formula & case & theory & remark & ¹⁷O isotropic hyperfine coupling constant [MHz] & smallest-magnitude ¹⁷O A-tensor principal component [MHz] & ¹⁷O hyperfine tensor eigenvalue of second-largest magnitude [MHz] & largest-magnitude ¹⁷O A-tensor principal component [MHz] \\
\hline
amorphous InGaZnO4 & O atom (neighbours Ga at 1.81 Å (which has 4 O), Zn at 1.95 Å (4 O), In at 2.06 Å (4 O); 2.67 Å from the defect) at an O vacancy (charge +1; the missing O was bonded to 2 In and 1 Zn; nearest metals In at 1.9 Å, In at 1.9 Å, Zn at 2.9 Å, Zn at 3.4 Å and Ga at 3.6 Å) & LAK on r²SCAN geometries & not checked against measurements; a learned potential made the glass; this form is never the stable one in HSE06 & -44.5 & -31.6 & -31.9 & -70.1 \\